First-principles data

| Compound | Space group | System | Functional | Remark | Result | measured |
|---|---|---|---|---|---|---|
| amorphous HfO2 on amorphous InGa3Zn2O8 | - | O atom (bonded to 3 Ga at 1.86 to 1.87 Å; 2.9 Å from the defect's centre; 3.3 Å into the amorphous InGa3Zn2O8 from the interface) at an O vacancy with added F (charge +1; 1.1 Å into the amorphous InGa3Zn2O8 from the interface) in a stack | r2SCAN ΔSCF on HSE06 geometries | atoms' shifts narrowly missed their lab check; one small model of the interface; includes a wider rearrangement of the stack | core-level O 1s binding-energy shift (relative to the mean line inside the amorphous InGa3Zn2O8 without the defect) 0.79 eV | - |
| zinc-blende InP | No. 216 | Ni atom occupying an In lattice site (Ni(In)), spin state with total moment 3 μB for defect charge 0 and 2 μB for defect charge -1 | DFT (r2SCAN) | this method missed its lab check | transition level above valence band (0/-1) 0.38 eV; transition level below conduction band (0/-1) 0.65 eV | InP (F-43m): defect level above the valence band = 0.48 eV (for Ni, first acceptor, substitutional, DLTS), defect level above the valence band = 0.48 eV (for Ni, first acceptor, isolated substitutional, DLTS) |
| gaseous WCl4(NH2) | - | name: amidotetrachlorotungsten | binary-encounter-Bethe (BEB) theory on G0W0 levels//ωB97X-D3(BJ) | not checked against measurements | total electron-impact ionization cross section at 10 eV 0.109 Å²; total electron-impact ionization cross section at 12 eV 0.596 Å²; total electron-impact ionization cross section at 15 eV 3.36 Å²; total electron-impact ionization cross section at 20 eV 8.67 Å²; total electron-impact ionization cross section at 30 eV 15.5 Å²; total electron-impact ionization cross section at 50 eV 20.7 Å² | - |
| amorphous 2:1:2 indium-gallium-zinc oxide | - | Zn atom (bonded to 4 O; to 5 O without the defect; 3.47 Å from the defect) at interstitial H (charge -1; as H on metal; nearest metals Ga at 1.6 Å, Ga at 1.9 Å, Zn at 3.1 Å, In at 3.1 Å and Ga at 3.4 Å) | DFT (r2SCAN) | not checked against measurements; a learned potential made the glass; usually not the lowest form at this charge; includes a lasting rearrangement of the glass; without the cell's charged background, about 0.2 eV higher per unit of positive charge; with the core hole its sign may differ | initial-state Zn 1s binding-energy shift (relative to its element's mean in the defect-free film) -0.53 eV; initial-state Zn 1s binding-energy shift (relative to the same atom without the defect) 0.01 eV | - |
| α-cristobalite SiO2(101) surface with 4.9 single silanol groups per nm² | - | O atom (in C3H7O2V; bonded to C and V; accepting an H bond from O) of the adsorbed product of the step O-VO(OiPr)2* + H → O-VO(OiPr)* + iPrOH (earlier: VO(OiPr)3 binds at O-H and loses OiPr as iPrOH), 0.61 nm⁻² coverage | HSE06 ΔSCF on r2SCAN+rVV10 geometries | not checked against measurements; the product may have lower forms | core-level O 1s binding-energy shift (relative to O bonded to C and V in gaseous VO(OiPr)3) -0.41 eV | - |
| amorphous 1:2:1 indium-gallium-zinc oxide | - | In atom (bonded to 5 O; 2.63 Å from the defect) at interstitial H (charge +1; as a hydroxyl; nearest metals In at 2.6 Å, Zn at 2.7 Å, In at 2.8 Å, Zn at 2.9 Å and In at 3.0 Å) | HSE06 on r2SCAN geometries | such values missed their lab check, which had only other elements; a learned potential made the glass; the sign means little, as η is near 1 | quadrupole coupling C_Q of ¹¹⁵In 231 MHz | - |
| reaction Ta((CH3)3CN)(N(CH3)2)3(NH2)* → Ta((CH3)3CN)(N(CH3)2)3* + NH2* on N-terminated ε-TaN(10-11) | - | - | rev-vdW-DF2 | this method puts whole depositions too far uphill | reaction energy (each species adsorbed separately) -1.11 eV | - |
| one Sb solute atom at a substitutional site 4.0 Å under the FM Ni(111) surface | - | - | rev-vdW-DF2 | this method missed its lab check on pure metals | substitution energy (Sb taken from gaseous SbH3 minus 3/2 H2, Ni returned to ferromagnetic solid Ni) -1.43 eV | - |
| Ir(111)-(2×2) with 0.25 ML of O in fcc sites | - | Cl atom (bonded to Nb, and to Ir of the surface; one of 2 alike) of intact adsorbed NbCl5, 0.98 nm⁻² coverage | r2SCAN+rVV10 | partly dissociated, with a bond stretched by over 18%; at best metastable, as a reacted form is lower; a bond of the surface opens | bond length Cl-Nb 2.64 Å; bond length Cl-Ir (to the surface) 2.37 Å; height above the adsorbate-free surface's top heavy atom 1.2 Å | - |
| amorphous 4:1:1 indium-gallium-zinc oxide | - | In atom (bonded to 5 O; 3.57 Å from the defect) at an O vacancy with one H 3.5 Å away (charge -1; as H on metal; the missing O was bonded to 2 In and 1 Ga; the metals nearest to the vacant site are In at 1.7 Å, In at 1.8 Å, In at 2.1 Å, In at 3.0 Å and In at 3.6 Å) | DFT (r2SCAN) | not checked against measurements; a learned potential made the glass; it may ionize in a larger cell; metals trap two of the electrons, and in HSE06 such forms are almost never as stable as charge +1; without the cell's charged background, about 0.2 eV higher per unit of positive charge; with the core hole its sign may differ | initial-state In 1s binding-energy shift (relative to its element's mean in the defect-free film) 0.41 eV; initial-state In 1s binding-energy shift (relative to the same atom without the defect) -0.25 eV | - |
| the gas-phase dissociative ionization e⁻ + As(NMe2)2 → As(NMe2) + NMe2⁺ (rearranged) + 2 e⁻ | - | - | B2GP-PLYP-D3(BJ)//ωB97X-D3(BJ) | not checked against measurements; a ground state's spin is unsure | thermochemical threshold energy at 0 K 8.07 eV | - |
| IrO2 | No. 136 | Re diffusion by exchange with a vacancy, Ir-site species + V_Ir pair, chemical-potential range cut off by elemental precipitation or spontaneous vacancies, stability against other compounds not imposed | optB86b-vdW on r2SCAN geometries | the same calculation in r2SCAN missed its lab check; a lower path may be missing; diffusion in real samples may be far faster | activation energy of diffusion with equilibrium vacancies (Ir-rich) 6.89 eV; activation energy of diffusion with equilibrium vacancies (O-rich) 4.05 eV | - |
| MgO | No. 225 | B–Li defect pair (B(Mg)–Li(Mg)), charge 0, atom: O with 1 B at 1.40 Å, 4 Mg at 2.17 to 2.47 Å and 1 Li at 2.23 Å, 1.4 Å from the defect | PBEsol ΔSCF on r2SCAN geometries | such values missed their lab check | core-level O 1s binding-energy shift (relative to the perfect crystal) 1.57 eV | - |
| amorphous 1:4:1 indium-gallium-zinc oxide | - | Ga atom (bonded to 4 O; 3.50 Å from the defect) at interstitial H (charge -1; as H on metal; nearest metals Ga at 1.6 Å, Ga at 2.1 Å, In at 3.1 Å, Ga at 3.3 Å and Ga at 3.4 Å) | HSE06 on r2SCAN geometries | such values missed their lab check; a learned potential made the glass; usually not the lowest form at this charge; includes a lasting rearrangement of the glass | quadrupole coupling C_Q of ⁷¹Ga 20.2 MHz | - |
| diamond(111), with one H on each top C atom, after replacing 9.1 H per nm² by F | - | reaction H(surface) + HF(g) → F(surface) + H2(g), 0.88 nm^2 surface supercell | HSE06//r2SCAN+rVV10 | r2SCAN+rVV10 missed its lab check on metals | mean reaction energy (from zero up to this coverage) 1.03 eV; mean reaction energy (from 4.6 per nm² up to this coverage) 1.19 eV | - |
| GaAs | No. 216 | Zn interstitial at the Ga core of the vacancy-type Frank partial, 1/3⟨111⟩ partial dislocation, line along ⟨110⟩, fault in the (111) plane, core configuration of lowest energy found, periodic images of the defect 16.0 Å apart along the line | HSE06 on r2SCAN geometries | the same calculation in r2SCAN missed its lab check in Si | binding energy to the dislocation (positive if they attract, Fermi level 0.1 eV above the valence band) 0.72 eV; binding energy to the dislocation (positive if they attract, Fermi level 1.22 eV above the valence band) 1.77 eV | - |
| CHCHCHCHC adsorbed on Al/Cu-terminated η2-CuAl(001) (axes b < c < a) | - | - | rev-vdW-DF2 | - | net Bader charge on the adsorbate -2.35 e; work function change on adsorption (one adsorbate per 1.23 nm²) 0.10 eV; highest harmonic wavenumber of the adsorbate 3059 cm-1 | - |
| interstitial H in amorphous InGaZnO4 of low density (5.24 g/cm³) | - | 168-atom sample no. 3, Fermi level at the conduction band minimum, against ½H2 | HSE06 (relaxed in HSE06) | a learned potential made the glass; the activation energy is too high, to judge by measurements | lowest formation energy plus long-range migration barrier (charge +1) 0.06 eV | - |
| gaseous Ni(O2CH)2 | - | name: bis(formato)nickel | binary-encounter-Bethe (BEB) theory on G0W0 levels//ωB97X-D3(BJ) | not checked against measurements; a ground state's spin is unsure | peak total electron-impact ionization cross section 13.0 Å²; electron energy at the peak of the ionization cross section 104 eV | - |
| near-interface N-Si2 dangling bond in the Si3N4/Si(001) system | - | 0.0 Å into the Si from interface 2, total charge -1, reaction: N-H + H in a bond of the channel → bare N + H2 | hybrid DFT (HSE06) | one path at one site in one model; the bonds that change differ from those named; not checked against measurements | forward barrier 1.29 eV | - |
| NiCp(NO) adsorbed on Ni-terminated δ-Ni2Si(100) (axes b < a < c) precovered with 7.6 H per nm² | - | cell cross-section 1.05 nm^2 | r2SCAN+rVV10//rev-vdW-DF2 | the same calculation in rev-vdW-DF2 missed its lab check on clean surfaces; the layer rearranges into a higher form than its reference, and a lower one may exist; an adsorbate's ring lies on the surface, and has nearly left its metal | change in adsorption energy from the clean surface (positive if weaker) 0.58 eV | - |
| otherwise clean InSb(110) | - | reaction PH3(g) + Cl* → PH2* + HCl(g) (exchange with a surface group; the molecule's H atom bonds to the surface group's Cl atom, and the rest of the molecule stays on the surface) at a surface In atom, a neighbouring Sb bears H, 1.80 nm² cell | rev-vdW-DF2//r2SCAN+rVV10 | not checked against measurements | adsorption energy before reaction (negative if bound) -0.68 eV; reaction energy (from the separated reactants to the separated products) 0.91 eV; reaction energy (from the separated reactants to the separated products, at the best site found) 0.72 eV; reaction energy (from the separated reactants to the adsorbed products, before desorption) 0.42 eV; desorption energy of the gaseous product 0.48 eV | - |
| amorphous Ga-Zn oxide (Ga:Zn = 2:1) | - | O atom (bonded to 1 Ga and 2 Zn; 2.78 Å from the defect) at an O vacancy (charge +2; the missing O was bonded to 2 Ga and 1 Zn; nearest metals Zn at 2.2 Å, Ga at 2.7 Å, Ga at 3.3 Å, Ga at 3.5 Å and Zn at 3.5 Å) | LAK on r2SCAN geometries | such values missed their lab check; a learned potential made the glass | quadrupole coupling C_Q of ¹⁷O 4.74 MHz | - |
| SiC | No. 216 | Ga replacing Si at a full screw dislocation, Burgers vector 1/2⟨110⟩, line along ⟨110⟩, core structure: glide set, reconstructed with a double period, one defect per 12.3 Å of line | dielectric-dependent r2SCAN hybrid on r2SCAN geometries | the same calculation in r2SCAN missed its lab check in Si | binding energy to the dislocation (positive if they attract, charge -1) 0.58 eV | - |